DFT results

PtPd2Al in Fmmm by r2SCAN -> lattice constant a 7.570 Å, lattice constant b 7.705 Å, lattice constant c 8.028 Å
Ta2PdC in R-3m by r2SCAN -> lattice constant a 3.081 Å, lattice constant c 20.70 Å
PbCd2STe2 in P3m1, Zn substituting for Cd (next to 4 Te), site fraction 1/8 by HSE06 -> lattice constant a 4.634 Å, lattice constant c 11.33 Å, mean distance from the doped site to its 4 nearest neighbours 2.703 Å, change in volume per atom -1.483 %
Ti4Ta3NbC8 in P-1 by r2SCAN -> lattice constant a 3.115 Å, lattice constant b 5.398 Å, lattice constant c 10.30 Å
V5S8 in C2/m, F substituting for S (site 2 of 3), 1 in 16 by r2SCAN -> lattice constant a 11.32 Å, lattice constant b 6.881 Å, lattice constant c 8.046 Å, mean distance from the doped site to its 3 nearest neighbours 2.140 Å, change in volume per atom 3.868 %
BeP2 in C2/c, Cu substituting for Be (site 2 of 2), 1 in 8 by r2SCAN -> lattice constant a 10.00 Å, lattice constant b 10.01 Å, lattice constant c 8.044 Å, mean distance from the doped site to its 4 nearest neighbours 2.229 Å, change in volume per atom 1.130 %
CdHg2S3 in Cm by PBEsol -> lattice constant a 7.172 Å, lattice constant b 12.43 Å, lattice constant c 4.148 Å
VMoSb4 in Cm, Bi substituting for Sb (next to 2 Mo, 3 Sb and 1 V), 1 in 24 by r2SCAN -> lattice constant a 10.07 Å, lattice constant b 3.632 Å, lattice constant c 8.116 Å, mean distance from the doped site to its 6 nearest neighbours 2.904 Å, change in volume per atom 0.603 %